formula, system, functional, remark, shift in the O K-edge absorption threshold with respect to the same atom without the defect [eV], O K-edge XAS spectral centroid relative to that of the same atom in the absence of the defect [eV]
amorphous Ga-Zn oxide (Ga:Zn = 1:5), "O atom (neighbours Zn at 1.83 Å (which has 4 O), Zn at 1.90 Å (4 O), Zn at 1.90 Å (4 O); 3.15 Å from the defect) at an O vacancy (charge 0; the missing O was bonded to 4 Zn; nearest metals Zn at 1.4 Å, Zn at 1.9 Å, Zn at 1.9 Å, Ga at 3.3 Å and Zn at 3.5 Å)", r2SCAN with a full core hole, such values missed their lab check; a learned potential made the glass, -0.24, 0.03
amorphous InGaZnO_x (In/Ga/Zn molar ratio 2/3/1), "O atom (neighbours Ga at 1.80 Å (which has 4 O), Ga at 1.85 Å (4 O), In at 2.28 Å (5 O); 3.38 Å from the defect) at an O vacancy (charge +2; the missing O was bonded to 1 In and 2 Ga; nearest metals Ga at 2.4 Å, In at 2.5 Å, Ga at 3.4 Å, In at 3.4 Å and Ga at 3.4 Å)", r2SCAN with half a core hole, such values missed their lab check; a learned potential made the glass; includes a lasting rearrangement of the glass, 0.39, 0.29
amorphous Ga-Zn-O with Ga:Zn = 5:1, "O atom (neighbours Ga at 1.87 Å (which has 5 O), Ga at 1.95 Å (6 O), Ga at 1.98 Å (5 O), Ga at 2.34 Å (4 O); 3.74 Å from the defect) at an O vacancy (charge 0; the missing O was bonded to 3 Ga; nearest metals Ga at 1.5 Å, Ga at 1.6 Å, Ga at 2.2 Å, Ga at 3.1 Å and Zn at 3.5 Å)", r2SCAN with a full core hole, such values missed their lab check; a learned potential made the glass, -0.51, -0.29
amorphous InGaZnO_x (In/Ga/Zn molar ratio 2/1/3), "O atom (neighbours Zn at 1.83 Å (which has 3 O), Zn at 1.96 Å (4 O), Zn at 2.02 Å (4 O), In at 2.40 Å (6 O); 2.82 Å from the defect) at an O vacancy (charge +2; the missing O was bonded to 1 Ga and 3 Zn; nearest metals Zn at 2.2 Å, Ga at 2.2 Å, Zn at 2.2 Å, Zn at 2.6 Å and Ga at 3.2 Å)", r2SCAN with half a core hole, such values missed their lab check; a learned potential made the glass; includes a lasting rearrangement of the glass, 0.02, -0.05
amorphous In-Ga-O with In:Ga = 2:1, "O atom (neighbours Ga at 1.86 Å (which has 4 O), Ga at 1.88 Å (4 O), In at 2.08 Å (5 O); 1.87 Å from the defect) at an O vacancy (charge +2; the missing O was bonded to 3 In and 1 Ga; nearest metals Ga at 2.1 Å, In at 2.4 Å, In at 2.6 Å, Ga at 3.2 Å and In at 3.3 Å)", LAK with a full core hole on r2SCAN geometries, such values missed their lab check; a learned potential made the glass, 0.39, 0.03
amorphous InGaZnO_x (In/Ga/Zn molar ratio 2/1/2), "O atom (neighbours Ga at 1.81 Å (which has 4 O), Zn at 2.01 Å (3 O), In at 2.43 Å (6 O), In at 2.51 Å (6 O); 3.15 Å from the defect) at an O vacancy (charge 0; the missing O was bonded to 3 In and 1 Zn; nearest metals In at 1.7 Å, Zn at 1.8 Å, In at 2.1 Å, In at 2.6 Å and Zn at 3.5 Å)", r2SCAN with half a core hole, such values missed their lab check; a learned potential made the glass, -0.19, -0.44
amorphous InGaZnO_x (In/Ga/Zn molar ratio 4/2/3), "O atom (neighbours Ga at 1.83 Å (which has 4 O), Zn at 2.00 Å (4 O), In at 2.11 Å (5 O); 2.72 Å from the defect) at an O vacancy (charge 0; the missing O was bonded to 2 In and 2 Zn; nearest metals Zn at 1.8 Å, In at 1.9 Å, Zn at 2.1 Å, In at 2.4 Å and Ga at 3.4 Å)", LAK with a full core hole on r2SCAN geometries, such values missed their lab check; a learned potential made the glass, -0.29, -0.11
amorphous In-Zn-O with In:Zn = 1:5, "O atom (neighbours Zn at 1.97 Å (which has 4 O), Zn at 1.98 Å (4 O), Zn at 2.00 Å (3 O), In at 2.14 Å (5 O); 3.66 Å from the defect) at an O vacancy (charge 0; the missing O was bonded to 1 In and 3 Zn; nearest metals Zn at 1.6 Å, Zn at 1.7 Å, In at 2.2 Å, Zn at 2.6 Å and Zn at 3.1 Å)", r2SCAN with half a core hole, such values missed their lab check; a learned potential made the glass, 0.05, 0.35
amorphous InGaZnO_x (In/Ga/Zn molar ratio 4/1/1), "O atom (neighbours Zn at 1.97 Å (which has 5 O), Ga at 1.97 Å (4 O), In at 2.19 Å (3 O), In at 2.22 Å (6 O); 3.6 Å from the defect) at an O vacancy (charge 0; the missing O was bonded to 3 In; nearest metals In at 1.5 Å, In at 2.3 Å, In at 2.8 Å, In at 3.8 Å and In at 3.9 Å)", r2SCAN with a full core hole, such values missed their lab check; a learned potential made the glass; includes a lasting rearrangement of the glass, 0.50, 0.13
amorphous In-Zn-O with In:Zn = 5:1, "O atom (of a hydroxyl; neighbours In at 2.26 Å (which has 6 O), In at 2.30 Å (5 O), In at 2.33 Å (6 O); H at 1.007 Å; 1.01 Å from the defect) at interstitial H (charge +1; as a hydroxyl; nearest metals In at 2.6 Å, In at 2.7 Å, In at 2.8 Å, In at 2.9 Å and In at 3.0 Å)", LAK with a full core hole on r2SCAN geometries, such values missed their lab check; a learned potential made the glass, 2.00, 1.30
amorphous In-Ga-O with In:Ga = 1:1, "O atom (neighbours Ga at 2.01 Å (which has 5 O), In at 2.12 Å (5 O), In at 2.16 Å (5 O), In at 2.32 Å (5 O); 2.4 Å from the defect) at an O vacancy (charge +2; the missing O was bonded to 1 In and 2 Ga; nearest metals Ga at 1.9 Å, Ga at 2.1 Å, In at 2.4 Å, In at 3.4 Å and In at 3.6 Å)", r2SCAN with half a core hole, such values missed their lab check; a learned potential made the glass, 0.59, -0.14
amorphous In-Zn oxide (In:Zn = 2:1), "O atom (of a hydroxyl; neighbours Zn at 1.91 Å (which has 4 O), In at 2.30 Å (6 O); H at 0.976 Å; 0.98 Å from the defect) at interstitial H (charge +1; as a hydroxyl; nearest metals Zn at 2.4 Å, In at 2.6 Å, In at 2.8 Å, In at 2.9 Å and In at 3.0 Å)", LAK with a full core hole on r2SCAN geometries, such values missed their lab check; a learned potential made the glass; the structure isn't a minimum in HSE06, 1.78, 1.43